Crystal  Symmetry  Theory  Remark  Mixing energy relative to Ge and C in the Fd3̄m structure [meV per atom]
Ge₃C  P4̄m2, tetragonal  LAK  doubtful: it includes the strain energy of another functional's geometry  577.8